[r2SCAN+U] NpNiAc₂O₈ [P1̄]: hull distance = 123 meV per atom, density ρ = 8.08 g/cm³
[r2SCAN+rVV10] GaCl₂F [Pnna]: abs(CQ) for Cl = 43.1 MHz, maximum chlorine nuclear quadrupole resonance (NQR) frequency = 21.5 MHz, principal EFG component Vzz at the F site = 13.6 ×10²¹ V/m², F-site field-gradient asymmetry parameter = 0.37
[r²SCAN] MgP₃O₉ [Cc]: electron band mass = 16.00 m₀
[r²SCAN] IrSc₅ [C2/m]: maximum local spin magnetic moment μ_spin within a sphere = 0.46 Bohr magnetons
[r²SCAN] Ni₂Fe₅ [I4/mmm]: imaginary part of the interband dielectric function at 0.5 eV = 41, imaginary part of the interband dielectric function at 0.75 eV = 27, imaginary part of the interband dielectric function at 1 eV = 23, imaginary part of the interband dielectric function at 1.25 eV = 23, imaginary part of the interband dielectric function at 1.5 eV = 23, imaginary part of the interband dielectric function at 2 eV = 22
[r²SCAN] Zn₅PdRh₄ [P4/mmm]: imaginary part of the interband dielectric function at 3 eV = 11, imaginary part of the interband dielectric function at 5 eV = 5.0
[r2SCAN+rVV10] ZnSb [Imm2]: partial DOS of Zn 3d states at EF per eV and Zn atom = 0.012, partial DOS of Sb 5s states at EF per eV and Sb atom = 0.020, partial DOS of Sb 5p states at EF per eV and Sb atom = 0.43
[r²SCAN] Pd₂ScYSb₂ [Pm]: first-neighbor distance r(Sc–Pd) = 2.71 Å, first-neighbor distance r(Pd–Sb) = 2.72 Å, first-neighbor distance r(Y–Pd) = 2.81 Å
[r²SCAN] BiZrHf₂ [P4/mmm]: abs(CQ) for Zr = 55.8 MHz, maximum zirconium nuclear quadrupole resonance (NQR) frequency = 16.7 MHz, principal EFG component Vzz at the Bi site = 13.4 ×10²¹ V/m², Bi-site field-gradient asymmetry parameter = 0.00, abs(CQ) for Bi = 137 MHz, maximum bismuth nuclear quadrupole resonance (NQR) frequency = 22.8 MHz
[r²SCAN] KIrS2 [R-3m]: formation enthalpy = -0.88 eV per atom
[r²SCAN] Ca₁₄Si₁₉ [R3̄c] (remark: metallic, and in good metals electrons carry most of the heat): Pugh's ratio B/G = 1.46, longitudinal wave speed cL = 6.89 km/s, transverse speed of sound = 4.13 km/s, average acoustic velocity = 4.57 km/s, Debye temperature θD = 482 K, minimum lattice contribution to the thermal conductivity = 1.1 W/(m K)
[r²SCAN] In₅MgSc₂ [Amm2]: first-neighbor distance r(Mg–In) = 3.10 Å, first-neighbor distance r(Sc–In) = 3.11 Å, NN In–In separation = 3.12 Å